[rev-vdW-DF2//r2SCAN+rVV10] OH-terminated amorphous Al2O3 (7.2 OH nm⁻²), reaction O-H* + HBpin → O-B(pin)* + H2 (HBpin = pinacolborane), in-plane cell area 1.11 nm² (remark: r2SCAN+rVV10 missed its lab check on barriers; a higher saddle may lie on the way; one patch of a glass that a learned potential made; other bonds change too; the slab has a lower form): ΔE‡ relative to the separated reactants = -0.35 eV
[r2SCAN+rVV10] noncentrosymmetric orthorhombic Pca2₁ polymorph of HfO2, coherent with the (001) plane of the polar phase at +3% biaxial strain, in its own most stable orientation (remark: not checked against measurements): film energy relative to the polar orthorhombic phase (Pca2_1) film = -23.3 meV per formula unit
[transition-state theory on optB88-vdW//r2SCAN+rVV10 (no better than guessing on published processes)] clean Cu(111) surface versus an a-SiO2 surface with 4.1 OH groups per nm², initial uptake of bis(cyclopentadienyl)dimethylhafnium after the inhibitor trimethoxy(propyl)silane (100 Pa; a full layer wherever it stays), precursor partial pressure 10 Pa (remark: r2SCAN+rVV10 missed its lab check on sticking probabilities; first steps on ideal surfaces, not a film's selectivity; one patch of a glass that a learned potential made; the limits are for a further step that takes 1 s or no time; the slab has a lower form; this approach missed its lab check on selectivity; uptake on Cu(111) may be too high): lower limit of log10 of the uptake-rate ratio Cu(111)/SiO2 at 150 °C = -11.8, lower limit of log10 of the uptake-rate ratio Cu(111)/SiO2 at 250 °C = 19.4, lower limit of log10 of the uptake-rate ratio Cu(111)/SiO2 at 350 °C = 16.2, upper end of the range of log10(rate on Cu(111) / rate on SiO2) for uptake at 150 °C = -6.1, upper end of the range of log10(rate on Cu(111) / rate on SiO2) for uptake at 250 °C = 24.2, upper end of the range of log10(rate on Cu(111) / rate on SiO2) for uptake at 350 °C = 20.3
[rev-vdW-DF2 on r2SCAN+rVV10 geometries] single Cu atom on freestanding 1H-phase WS2 monolayer with two S vacancies on opposite faces at nearest sites (remark: the same calculation in r2SCAN+rVV10 missed its lab check): −ΔE_ads at the most stable site, relative to the free atom = 2.50 eV, transition-state energy relative to the isolated atom, for passage through the sheet = 1.03 eV, energy at the most stable site relative to an adatom on the pristine sheet = -1.40 eV, energy difference between the penetration transition state and an adatom on the pristine sheet, positive if the transition state is higher = 2.14 eV